Simulation summary

Ba2NiF6 [P-3m1, No. 164] by HSE06 => calculated band gap 6.46 eV
YRu2NiGa4 [R-3m, No. 166] by HSE03 => calculated band gap 0.00 eV
AgNbWO6 [P-421m, No. 113] by DD-r²SCANH => calculated band gap 4.10 eV
InF, sheet by rVV10 => calculated band gap 1.82 eV
CuAl2PSe2 [I-4m2, No. 119], at the lattice parameters of CuAl2PTe2 by HSE06 => calculated band gap 1.65 eV
MgHg2S2Se [Cmc21, No. 36] by TPSSh => calculated band gap 1.40 eV
PbTi2NbO6 [Fm-3m, No. 225], at 8 gigapascals by r²SCAN => calculated band gap 0.00 eV
NbO [I-4m2, No. 119] by HISS => calculated band gap 0.00 eV [lab value: NbO (phase not stated): band gap 0 eV (a metal, no gap)]
HfTeHI [R3m, No. 160] by r²SCAN => calculated band gap 1.69 eV
TiTa2NbS8 [P2/m, No. 10], under +3.6% shear between [100] and [001] by HISS => calculated band gap 0.00 eV
Ru3CoAgAl4 [Fmm2] by HSE06 => calculated band gap 0.00 eV
BeCd6Se7 [R3, No. 146] by GW (G₀W₀@r²SCAN) => calculated band gap 1.87 eV
Ti2V6C4AsP3 [Cm, No. 8] by vdW-DF3-opt1 => calculated band gap 0.00 eV
ordered GeS0.5Te0.5 [I-42d, No. 122] by HSE06 => calculated band gap 0.00 eV
MgLa2CoO6 [R-3, No. 148], under uniaxial strain of -0.8% in the [0001] direction by PBEsol+SOC => calculated band gap 0.00 eV
YIrIn [C2/m, No. 12], at the lattice parameters of YCoIn by PBEsol => calculated band gap 0.00 eV
BaCu2O3 [Cmmm] by BLYP => calculated band gap 0.00 eV
Pb3Sn2ZnTe6 [C2/m] by HSE06 => calculated band gap 0.51 eV
C2H6O2S [Cmcm] by r²SCAN+D3(BJ) => calculated band gap 6.92 eV
TiRuBr6 [P-31m, No. 162], +1% (0001) biaxial strain, out-of-plane dimension fixed by HLE17 => calculated band gap 0.77 eV
SiSe2 [P-3m1, No. 164], (0001)-plane biaxial strain: +1.5% by M06-SX => calculated band gap 1.36 eV [lab value: unstrained SiSe2 (phase not stated): band gap 2.4 eV]
AlPO4 [P6222, No. 180] by evGW@r²SCAN => calculated band gap 9.83 eV [lab value: AlPO4 (phase not stated): optical gap 8.1 eV]
YScS [P4/nmm, No. 129] by HSE06 => calculated band gap 0.00 eV
AuCu3-type PuAl3, (001)-plane biaxial strain: +4.5% by WC => calculated band gap 0.00 eV